Computed values

MoW2ZrN2 (P4mm), (110) surface, thickness t = 4.3 Å by optPBE-vdW → E_vac − EF 4.12 eV
Al5CoTaTi3 (P4mm), (110) surface, thickness t = 7.9 Å by r²SCAN+rVV10 → E_vac − EF 4.26 eV